Compound; Space group; System; Functional; Result
Ba11Sr3; C2/m; La substitutional on Sr (12-fold site), site fraction 1/6; HSE06; density of states N(E) averaged over approximately EF ± 0.4 eV 1.525 states/eV per atom
Sr6AgIn; C2/m; -; HISS; density of states N(E) averaged over approximately EF ± 0.4 eV 0.788 states/eV per atom
TiAuZnGa; Pmmm; -; HISS; density of states N(E) averaged over approximately EF ± 0.4 eV 0.422 states/eV per atom
GeSi13C2; Cm; P substituting for Si (site 1 of 10), 1 in 26; GFN1-xTB (tight binding); density of states N(E) averaged over approximately EF ± 0.4 eV 0.164 states/eV per atom
ordered Sn0.25Si0.25Ge0.5; P3m1; -; HSEsol; density of states N(E) averaged over approximately EF ± 0.4 eV 0.141 states/eV per atom
Pb2ZrNbO6; R3m; Ag substituting for Pb (site 1 of 2), 1 in 8; PBEsol; density of states N(E) averaged over approximately EF ± 0.4 eV 0.271 states/eV per atom
Ti2CoCu3Al2; Pm; Ga substitutional on Al (5-fold site), site fraction 1/8; rev-vdW-DF2; density of states N(E) averaged over approximately EF ± 0.4 eV 0.697 states/eV per atom
Fe3Co3Ga2; Pmmm; -; r2SCAN; "density of states N(E) averaged over approximately EF ± 0.4 eV 0.510 states/eV per atom; spin polarization ratio near the Fermi energy -35.53 %; largest atomic spin magnetic moment 2.961 μB"